DFT results

Compound & Space group & Method & Result \\
\hline
BaSr2Ca3Si2Cl4 & C2 & r2SCAN & average nearest-neighbor distance around Ba (CN = 6) 3.208 Å; average nearest-neighbor distance around Ca (CN = 6) 3.057 Å \\
BaSr5O2S4 & Cm & HSE06 & average nearest-neighbor distance around Ba (CN = 6) 2.957 Å; average nearest-neighbor distance around Sr (CN = 6) 2.904 Å \\